Simulation summary

DFT (r2SCAN) run on Co4Fe2CGe2 in #139 (remark: doubtful: it includes the strain energy of another functional's geometry) finished: enthalpy of formation = 0.2 eV per atom
PET-OMAD-S+D3(BJ) (machine-learned potential) run on Al2SeSTe in #9 finished: enthalpy of formation = -0.7 eV per atom
hybrid DFT (HSE06) run on Al2RuCo3Nb4 in #5 finished: enthalpy of formation = -0.1 eV per atom
hybrid DFT (HSE06) run on Ta8Co in I4/mmm finished: enthalpy of formation = 0.0 eV per atom
DFT (r2SCAN) run on Pb6S2TeSe3 in #5 finished: enthalpy of formation = -0.6 eV per atom
r2SCAN+rVV10 run on PbCa2Br6 in #162 finished: enthalpy of formation = -2.1 eV per atom
rMS-RPBEl run on Ga4Y in #74 (remark: doubtful: it includes the strain energy of another functional's geometry) finished: enthalpy of formation = -0.5 eV per atom
MACE-MPA-0+D3(BJ) (machine-learned potential) run on NiSrH6 in #166 finished: enthalpy of formation = -0.3 eV per atom
MACE-MPA-0+D3(BJ) (machine-learned potential) run on Zn3Mg3SeO5 in #155 finished: enthalpy of formation = -1.8 eV per atom
PET-MAD-S 1.6 (machine-learned potential) run on CuFrAs in #12 finished: enthalpy of formation = -0.3 eV per atom
r2SCAN+D3(BJ)-ATM run on ZnPdRhY in #216 finished: enthalpy of formation = -0.7 eV per atom
SOGGA11 run on Sn4Pb4Te5Se3 in #8 (remark: doubtful: it includes the strain energy of another functional's geometry) finished: enthalpy of formation = -0.4 eV per atom